N/Cu(111) at a coverage of 6.1 atoms/nm², recoil ejection of CuN from the surface, kick along the outward normal to the group CuN as a whole with ligands that it shared with its neighbours, which has 5 Cu-Cu, 1 Cu-N and 3 N-Cu bonds to the surface and whose Cu is outermost, 0.66 nm² cell at 0 K; r2SCAN; mean copper-copper bond length to the surface before the kick 2.57 Å; d(Cu–N) for the bond to the surface before the kick 1.86 Å; mean nitrogen-copper bond length to the surface before the kick 1.87 Å; d_Cu–N (intragroup, before kick) 1.85 Å; Σq_Bader of the group before the kick -0.53 e; net atomic charge from Bader analysis of the Cu atom about to be kicked 0.55 e